crystal  space group  case  theory  remark  result
arsenic selenide  C2/m, #12  Li_i  DD-RSH-CAM  this charge state isn't settled  closest lithium–selenium distance, charge state -1 2.67 Å
cristobalite-like germanium diselenide  I-42d, #122  Li_Ge  r2SCAN+rVV10  this charge state isn't settled  closest lithium–selenium distance, charge state 0 2.50 Å; Δr(Li) from the lattice site, q = 0 2.12 Å; closest lithium–selenium distance, charge state -1 2.42 Å; Δr(Li) from the lattice site, q = -1 1.80 Å; closest lithium–selenium distance, charge state -3 2.49 Å; Δr(Li) from the lattice site, q = -3 0.03 Å